DFT results

According to DFT (LDA), Ti_Nb (site 2 of 2) in Nb2YLaO8 (space group #5) (1 in 4) has a unit cell dimension a of 7.010 angstrom, a lattice constant b of 10.98 angstrom, a length of lattice vector c of 5.038 angstrom, an average distance from the impurity site to the 4 nearest atoms of 1.856 angstrom and a volumetric strain based on volume per atom of -0.868 %.